Q: What does r2SCAN give for orthorhombic CaSrBa (space group Fmm2, orthorhombic)?
A: The plasma frequency is 1.91 eV, the rms Fermi velocity is 2.43 ×10⁵ m/s, the resistivity times mean free path is 37.1 ×10⁻¹⁶ Ω m², the lowest plasma frequency is 1.39 eV, the highest plasma frequency is 2.13 eV and the resistivity times mean free path along best axis is 31.5 ×10⁻¹⁶ Ω m².

Task: estimate the r2SCAN+rVV10 shifted to the HSE06 gap result for C3H9NO3S (space group P212121).
Answer: onset of direct absorption at 1 per μm 7.88 eV, calculated onset above band gap 0.25 eV, onset of direct absorption at 10 per μm 8.64 eV, direct absorption at 589 nm 0.00 per μm and efficiency of an ideal solar cell 0.5 μm thick by direct absorption 0.0 %

Q: What does r2SCAN+rVV10 give for GdDyS2Cl2 (space group Pmm2)?
A: The energy of formation is -2.5 eV per atom.

Task: estimate the r2SCAN result for rhombohedral RuSc₃Na₃O₈ (space group R3̄m, rhombohedral).
Answer: calculated band gap 0.5 eV

Q: What does r2SCAN+rVV10 give for trigonal ScRbGeCl₆ (space group P312, trigonal)?
A: The mean Bader charge (Rb) is 0.89 e, the mean Bader charge (Sc) is 2.01 e, the mean Bader charge (Ge) is 1.21 e and the mean Bader charge (Cl) is -0.69 e.

Q: What does r2SCAN+rVV10 give for Na6AgBr8 (space group Fm-3m)?
A: The electrons per atom (filled shells, Ag 4d) is 9.7, the band centre from the Fermi level (filled shells, Ag 4d) is -3.20 eV, the electrons per atom (filled shells, Br 4p) is 5.7 and the band centre from the Fermi level (filled shells, Br 4p) is -1.88 eV.

Q: What does r2SCAN give for rhombohedral Al₁₅HfTb₄ (space group R3̄m, rhombohedral)?
A: The wavelength (dip in reflectance) is 570 nm and the reflectance (dip in reflectance) is 56 %.

Q: What does r2SCAN shifted to the HSE06 gap give for tetragonal Cs₃SiF₇ (space group P4/mbm, tetragonal)?
A: The onset of direct absorption at 1 per μm is 8.12 eV, the calculated onset above band gap is 0.22 eV, the onset of direct absorption at 10 per μm is 9.42 eV, the direct absorption at 589 nm is 0.00 per μm and the efficiency of an ideal solar cell 0.5 μm thick by direct absorption is 0.0 %.

Task: estimate the r2SCAN shifted to the HSE06 gap result for black dioptase (copper metasilicate) (space group R3̄, rhombohedral).
Answer: refractive index at long wavelengths 1.58, electronic permittivity 2.50, refractive index at 589 nm 1.61, birefringence at long wavelengths 0.059, birefringence at 589 nm 0.070 and Abbe number 30

Q: What does r2SCAN give for monoclinic Al₇V₃ (space group C2/m, monoclinic)?
A: The net moment is 0.0 μB per atom.

Task: estimate the r2SCAN result for tetragonal LaSeS (space group P4/nmm, tetragonal).
Answer: permittivity at 633 nm (ε1) 1.0 and permittivity at 633 nm (ε2) 0.91

Task: estimate the r2SCAN+U+rVV10 result for monoclinic InCu₂Cl₆ (space group C2/c, monoclinic).
Answer: quadrupole coupling size (In) 15.6 MHz and highest NQR line (In) 2.60 MHz

Q: What does HSE06 give for tetragonal BeZn₃O₄ (space group I4̄2m, tetragonal)?
A: The calculated band gap is 3.4 eV.

Task: estimate the r2SCAN result for monoclinic YEuF₅ (space group C2/c, monoclinic).
Answer: nearest neighbours (Y–F) 2.24 Å and nearest neighbours (Eu–F) 2.54 Å

Task: estimate the r2SCAN result for tetragonal Y₂PSe (space group I4₁/amd, tetragonal).
Answer: states at the Fermi level 0.32 per eV per atom

Task: estimate the r2SCAN result for tetragonal chromium monosilicide (space group P4/nmm, tetragonal).
Answer: calculated band gap 0.0 eV
Experiment gives CrSi (P213) a band gap of 0 eV (metallic, no gap).

Q: What does r2SCAN give for orthorhombic NbTi₃C₄ (space group Cmmm, orthorhombic)?
A: The reflectance (450 nm) is 46 %, the reflectance (550 nm) is 45 %, the reflectance (633 nm) is 43 % and the reflectance (650 nm) is 42 %.

Task: estimate the r2SCAN+U+rVV10 result for monoclinic Fe₂BaCsCl₈ (space group C2/m, monoclinic).
Answer: nearest neighbours (Fe–Cl) 2.22 Å, nearest neighbours (Ba–Cl) 3.10 Å and nearest neighbours (Cs–Cl) 3.49 Å

Task: estimate the r2SCAN result for hexagonal Ga₃PtY₃Ge₂ (space group P6̄2m, hexagonal).
Answer: states at the Fermi level per eV per atom of its element (Y 4d) 0.53, states at the Fermi level per eV per atom of its element (Pt 5d) 0.32, states at the Fermi level per eV per atom of its element (Ga 4s) 0.090, states at the Fermi level per eV per atom of its element (Ga 4p) 0.23, states at the Fermi level per eV per atom of its element (Ge 4s) 0.061 and states at the Fermi level per eV per atom of its element (Ge 4p) 0.12

Task: estimate the r2SCAN result for LaNiRhSnAs (space group P4/nmm).
Answer: shear modulus 40.0 GPa, Young's modulus 107 GPa, Poisson ratio 0.34, density 8.43 g/cm³, hydrostatic bulk modulus 115 GPa and universal anisotropy index 1.3

Task: estimate the r2SCAN result for Au5AlSn (space group C2/c).
Answer: states at the Fermi level per eV per atom of its element (Au 5d) 0.087, states at the Fermi level per eV per atom of its element (Al 3p) 0.33, states at the Fermi level per eV per atom of its element (Sn 5s) 0.095 and states at the Fermi level per eV per atom of its element (Sn 5p) 0.45

Q: What does r2SCAN+SOC give for rhombohedral GaIn₃Na₄O₈ (space group R3̄m, rhombohedral)?
A: The valence spin splitting is 0.00 meV, the valence spin splitting coefficient α is 0.00 eV Å, the conduction spin splitting is 0.00 meV and the conduction spin splitting coefficient α is 0.00 eV Å.

Task: estimate the r2SCAN result for cubic NpKB₁₂ (space group Fm3̄m, cubic).
Answer: permittivity at 633 nm (ε1) 9.7 and permittivity at 633 nm (ε2) 3.6

Q: What does r2SCAN+U+rVV10 give for RbMnSnBr5 (space group C2/c)?
A: The electron density of states mass is 1.7 m_e, the effective density of conduction states at 300 K is 5.4e+19 per cm³, the distance to the next conduction band of its spin is 0.21 eV, the hole mass is 1.2 m_e, the hole density of states mass is 1.7 m_e and the effective density of valence states at 300 K is 5.7e+19 per cm³.